Computed values

| Crystal | Space group | System | Method | Remark | Result |
|---|---|---|---|---|---|
| TiN | - | Na incorporated on the Ti sublattice, 1 of 27 replaced | DFT-PBEsol | - | substitution energy E$_{sub}$ 3.6 eV |
| MoReS3Se | Pmm2 | Ga substituting for Re (next to 4 S and 2 Se), 1 in 4 | rVV10 | - | substitution energy E$_{sub}$ 1.2 eV |
| hexagonal Mg$_3$BN$_3$ | - | Rh incorporated on the Mg sublattice (3-fold site), 1 of 24 replaced | SCAN0 | - | theoretical highest occupied to lowest unoccupied eigenvalue gap 0.000 eV |
| Mn$_2$B | I4/mcm, no. 140 | O incorporated on the B sublattice, 12.5% O-doped | DFT-HSE06 | - | DOS within ~0.4 eV of E$_F$ 0.548 states/eV per atom |
| ZrPtNi$_3$Pd | R3m, no. 160 | - | DFT (LDA) | - | average volume per atom 13 Å3/atom |
| FePt3Ni3 | R3m | (11-20) surface, 4.0 Å film | DFT-PBEsol | - | specific surface energy 2.4 J/m² |
| Au$_3$Ag$_5$In$_4$ | P3m1, no. 156 | - | WC | - | DOS within ~0.4 eV of E$_F$ 0.297 states/eV per atom |
| TaRh | P4/nmm, no. 129 | - | DFT-PBEsol | - | DOS within ~0.4 eV of E$_F$ 0.845 states/eV per atom |
| Nb₂WCrC₂ | P4mm | neutral Nb-on-W antisite defect, 24-atom supercell, referenced to the pure elements | SevenNet-0 (machine-learned potential) | - | defect formation enthalpy ΔH$_f$ 0.2 eV |
| Ga$_3$Al$_3$P$_5$As | P2, no. 3 | Ge incorporated on the Al sublattice (next to 1 As and 3 P), 1 of 6 replaced | DFT-r2SCAN | - | theoretical widest band gap in the vicinity of the Fermi level 1.374 eV; theoretical highest occupied to lowest unoccupied eigenvalue gap 0.000 eV |
| SbBO$_3$ | P$\bar{1}$, no. 2 | - | HSE03 | - | theoretical band gap 3.9 eV |
| MgIn8 | I4/mmm | (001) surface, 4.9 Å film | WC | doubtful: it includes the strain energy of another functional's geometry | specific surface energy 0.5 J/m² |
| CoNi | P$\bar{6}$m2, no. 187 | (11$\bar{2}$0) facet, slab thickness = 6.1 Å | DFT-PBEsol | - | average nearest-neighbor distance 2.369 angstrom; geometric slab thickness excluding atomic radii 4.744 angstrom; minimum atomic pair distance r$_{min}$ 2.341 angstrom |
| Sc$_4$As$_2$SeS | P2/m, no. 10 | Cl incorporated on the S sublattice, 1 of 4 replaced | DFT (LDA) | doubtful: it includes the strain energy of another functional's geometry | substitution energy E$_{sub}$ 1.1 eV |
| HfZnGa$_6$ | P4/mmm, no. 123 | - | DFT-r2SCAN | - | DOS within ~0.4 eV of E$_F$ 0.375 states/eV per atom |
| K$_4$AuCl$_3$ | Pm$\bar{3}$m, no. 221 | Te incorporated on the Cl sublattice, 1 of 12 replaced | DFT-r2SCAN | - | total spin magnetic moment of the cell 1 μ_B |